| crystal | space group | case | theory | remark | ionization potential [eV] |
|---|---|---|---|---|---|
| chalcopyrite GaAgS2 | I-42d | (110) slab, 4.1 Å film | PBE | - | 6.3 |
| Al2TeSe | - | I substituting for Te in a sheet, 1 in 9 | HSE06 | doubtful | 3.6 |